At the r²SCAN+U level, Cr$_{2}$O$_{3}$F in Pc, monoclinic shows a maximum local moment m$_{max}$ of 2.25 μB, a magnetic polarization J of 0.99 T and a FM stabilisation energy against the most favourable competing order of 38 meV per magnetic atom. According to r2SCAN, Os$_{4}$Be$_{2}$Si$_{3}$ in R$\bar{3}$m, rhombohedral has an E$_{f}$ of -0.21 eV/atom. At the r²SCANh level, ordered Mg$_{0.75}$Zn$_{0.25}$S in Pmn2$_{1}$, orthorhombic shows an E$_{f}$ of -1.51 eV/atom. According to r2SCAN, LiCuTe in F$\bar{4}$3m, cubic has an atomic volume of 20.0 Å³/atom. At the r2SCAN level, LuCo$_{2}$Cr$_{3}$S$_{8}$ in R$\bar{3}$m, rhombohedral shows a net magnetic moment μ of 0.21 μB/atom. According to r2SCAN, CaCu$_{3}$Al$_{4}$O$_{12}$ in Im$\bar{3}$, cubic has a maximum local moment m$_{max}$ of 0.08 μB, a magnetic polarization J of 0.06 T, a magnitude of the spin polarization at the Fermi level of 83 % and a FM stabilisation energy against the most favourable competing order of 5.1 meV per magnetic atom. At the DFT (r²SCAN) level, B1 manganese monoxide (start: r²SCAN) shows a r²SCAN bandgap before the G₀W₀ correction of 1.64 eV. At the PBEsol+DMFT at 600 K with a fixed double counting, paramagnetic level, MnRuAs in P$\bar{6}$2m, hexagonal shows an energy gap from paramagnetic DMFT of 0.0 eV, a largest equal-time local moment along one axis in DMFT of 3.72 μB and a largest long-lived local moment along one axis in paramagnetic DMFT of 3.6 μB.